First-principles data

| Formula | Case | Functional | Remark | Quadrupole coupling C_Q of ¹⁷O [MHz] |
|---|---|---|---|---|
| amorphous ternary oxide containing indium and gallium in a mole ratio of 1 to 1 | O atom (bonded to 1 In and 3 Ga; 2.91 Å from the defect) at interstitial H (charge -1; as a hydroxyl; nearest metals Ga at 2.3 Å, In at 2.6 Å, In at 2.7 Å, Ga at 2.7 Å and Ga at 2.7 Å) | HSE06 on r²SCAN geometries | such values missed their lab check; a learned potential made the glass; metals trap two of the electrons, and in HSE06 such forms are almost never as stable as charge +1; includes a lasting rearrangement of the glass | 2.61 |
| amorphous In-Zn oxide (In:Zn = 1:3) | O atom (bonded to 2 In and 2 Zn; 3.93 Å from the defect) at interstitial H (charge +1; as a hydroxyl; nearest metals Zn at 2.4 Å, Zn at 2.4 Å, Zn at 2.6 Å, In at 2.6 Å and In at 2.9 Å) | LAK on r²SCAN geometries | such values missed their lab check; a learned potential made the glass | 2.14 |